DFT results

GGA-PBEsol predicts that rhombohedral RbIBr₂ [R-3m] has a hole mass (harmonic mean over directions) of 1.875 m_e, an elastic constant C11 of 8.00 GPa, an elastic constant C12 of 6.64 GPa, an elastic constant C13 of 7.10 GPa and an elastic constant C33 of 14.95 GPa. r2SCAN+rVV10 predicts that triclinic C₄H₁₂F₄O₂S₂Pb₂ [P-1] (pressurized to 4.5 GPa) has a hole mass (harmonic mean over directions) of 3.120 m_e. GGA-PBEsol gives monoclinic As₂InSe₄Cl [C2/m] a hole mass (harmonic mean over directions) of 0.540 m_e, a shear modulus (Hill average) of 17.57 GPa, a Young's modulus (Hill average) of 45.12 GPa, a Poisson's ratio (Hill average) of 0.284 and a longitudinal speed of sound in a polycrystal of 3.313 km/s. mBJ gives tetragonal CaMoS₄ [I4₁/a] a hole mass (harmonic mean over directions) of 1.377 m_e. GGA-PBEsol gives trigonal ordered Mg₀.₅Zn₀.₅PbTe₂ [P3m1] (remark: doubtful) a hole mass (harmonic mean over directions) of 0.427 m_e. r²SCAN gives orthorhombic ordered Ba₀.₅Ca₀.₅Mg₂As₂ [Cmme] (remark: doubtful) a hole mass (harmonic mean over directions) of 0.446 m_e. r²SCAN predicts that monoclinic Sc₄Te₃S₄ [C2/m] (remark: doubtful) has a hole mass (harmonic mean over directions) of 0.398 m_e. rVV10 gives triclinic C₁₄H₁₄Br₂N₂OZn [P-1] (remark: doubtful) a hole mass (harmonic mean over directions) of 2.424 m_e. HSE06+D3(BJ) predicts that C10H10Br4N2Pt [C2/m] (remark: doubtful) has a hole mass (harmonic mean over directions) of 2.861 m_e. LDA predicts that orthorhombic BaMgF₄ [Cmcm] (remark: doubtful) has a hole mass (harmonic mean over directions) of 7.321 m_e. HSE gives tetragonal CdSiN₂ [I-42d] ((001) biaxial strain, ε_∥ = +2.4%, ε_⊥ = 0) (remark: doubtful) a hole mass (harmonic mean over directions) of 1.015 m_e. r²SCAN gives C10H20MgO12 [P-1] (at 1 GPa) a hole mass (harmonic mean over directions) of 4.026 m_e. GGA-PBEsol predicts that LaY3Ge2Mo2O16 [C2] (-1.5% biaxial strain in the (010) plane) (remark: doubtful) has a hole mass (harmonic mean over directions) of 3.808 m_e. MS1 gives rhombohedral CsIH₆ [R-3m] a hole mass (harmonic mean over directions) of 0.538 m_e. LDA gives rhombohedral CsHgN₃O₆ [R3] a hole mass (harmonic mean over directions) of 1.306 m_e. r²SCAN predicts that rhombohedral LiYTi₂O₆ [R3] (under uniaxial strain of -0.5% in the [11-20] direction) (remark: doubtful) has a hole mass (harmonic mean over directions) of 6.032 m_e. SCAN+rVV10 gives Al2SiO5 [Cmcm] a hole mass (harmonic mean over directions) of 2.031 m_e. r²SCAN gives trigonal CoCu₃C₆N₆ [P-31m] (remark: doubtful: two programs disagree under PBEsol) a hole mass (harmonic mean over directions) of 1.853 m_e. r²SCAN predicts that rhombohedral BaSrScSbO₆ [R3] (remark: doubtful) has a hole mass (harmonic mean over directions) of 1.434 m_e. GGA-PBEsol gives trigonal ordered Al₀.₅Ga₀.₅N [P3m1] (+2.4% strain along the [0001] axis, no transverse cell relaxation) a hole mass (harmonic mean over directions) of 0.561 m_e, an energy relative to the unstrained cell of 7.259 meV/atom and a uniaxial stress, positive in tension of 8.930 GPa. BEEF-vdW gives C6Cl6 [P21/c] (remark: doubtful) a hole mass (harmonic mean over directions) of 3.676 m_e. SCAN gives monoclinic ordered InGaS₂.₅Se₀.₅ [C2] a hole mass (harmonic mean over directions) of 0.715 m_e. r²SCAN gives triclinic ordered CdPb₂Se₁.₅S₁.₅ [P1] (remark: doubtful) a hole mass (harmonic mean over directions) of 0.346 m_e. GGA-PBEsol gives Li2HgSiSe3Te [P1] (P1 order with 50% unlike pairs) a hole mass (harmonic mean over directions) of 0.702 m_e and an energy relative to the Cm order of 7.677 meV/atom. non-SCC DFTB+LJ (tight binding) predicts that C27H22N2O [P-1] (at 3 GPa) (remark: doubtful) has a hole mass (harmonic mean over directions) of 6.759 m_e. HSE gives trigonal CaZrSeO₆ [P312] (-0.8% biaxial strain parallel to (11-20)) (remark: doubtful) a hole mass (harmonic mean over directions) of 6.013 m_e. vdW-DF3-opt2 predicts that AuIF6 [Fm-3m] has a hole mass (harmonic mean over directions) of 0.513 m_e and an energy relative to the Immm structure of 0.00 meV/atom. GGA-PBEsol predicts that orthorhombic Mg₃OSe₂ [Immm] has a hole mass (harmonic mean over directions) of 0.522 m_e and a median energy of the optical transitions of 6.037 eV. GGA-PBEsol predicts that orthorhombic Pb₃MgS₄ [Pmm2] (remark: doubtful: the gap is so narrow that the bands may be inverted) has a hole mass (harmonic mean over directions) of 0.105 m_e. GGA-PBEsol predicts that rhombohedral In₂Ga₃Al₂P₇ [R3m] (under uniaxial strain of +1.5% in the [1-100] direction) has a hole mass (harmonic mean over directions) of 0.271 m_e, an energy relative to the unstrained cell of 1.679 meV/atom and a uniaxial stress, positive in tension of 1.705 GPa. r²SCAN gives cotunnite HfO₂ [Pnma] (+1.5% biaxial strain parallel to (001)) a hole mass (harmonic mean over directions) of 1.163 m_e, an energy relative to the unstrained cell of 5.841 meV/atom and a mean in-plane stress, positive in tension of 6.453 GPa. HSE gives RbKCu4Cl4I2 [Pm] (+1.5% biaxial strain in the (100) plane) (remark: doubtful) a hole mass (harmonic mean over directions) of 2.794 m_e.